First-principles data

Q: What does r2SCAN with semicore states give for an O atom (bonded to 1 In, 1 Ga and 1 Zn at 1.83 to 2.12 Å) in reduced-density amorphous InGaZnO₄ (ρ = 4.75 g cm⁻³) (defect-free, quenched sample 1) (remark: such values missed their lab check; a learned potential made the glass; the sign means little, as η is near 1)?
A: The C_Q(¹⁷O) is -5.21 MHz.